DFT results

compound; space group; method; remark; ΔHf [eV per atom]; experiment
Ti3Ni; Cmcm; DFT-PBEsol; -; -0.17; -
trigonal intermetallic CuGa₄; P3₁21; optPBE-vdW; doubtful: it includes the strain energy of another functional's geometry; 0.01; -
Fe3RuCo2Ni2; Fmm2; PET-OMat-S (machine-learned potential); -; 0.05; -
trigonal CrTe₃Se₈; P-3m1; rev-vdW-DF2; -; -0.11; -
rhombohedral hafnium niobium nitride Hf₅NbN₆; R32; r2SCAN-L; -; -1.75; -
orthorhombic intermetallic ScHfZr₅Ti; Amm2; DFT (r2SCAN); -; 0.01; -
monoclinic Zn₄Sn₃SiP₈; C2; DFT (r2SCAN); -; -0.29; -
monoclinic intermetallic Nb₄Co₃Ir; Pm; DFT-PBEsol; doubtful: it relaxed to a cell whose proportions differ from the given one's by over 8%; -0.24; -
tetragonal intermetallic Pt₆Cu₃NiAl₆; I4mm; DFT-PBEsol; -; -0.48; -
monoclinic Hf₂SeTe₃; Pm; rVV10; -; -0.88; -
trigonal intermetallic Sc₃Zn₂Ga; P-3m1; PET-MAD-S 1.6 (machine-learned potential); -; -0.52; -
monoclinic Ga₂Ge₂O₇; P2₁/c; DFT (LDA); doubtful: it includes the strain energy of another functional's geometry; -1.95; -
trigonal TlCdSbBr₆; P312; MACE-MPA-0+D3(BJ) (machine-learned potential); -; -1.02; -
CsRb3Sc4S8; R3m; SG4; doubtful: it includes the strain energy of another functional's geometry; -1.66; -
tetragonal intermetallic AuCu₄; I4/m; PET-OMat-S (machine-learned potential); -; -0.03; -
monoclinic diarsenic trioxide (As₂O₃); P2₁; MACE-MPA-0+D3(BJ) (machine-learned potential); -; -1.35; As2O3 (phase not stated): formation enthalpy -157 kcal/mol (298 K)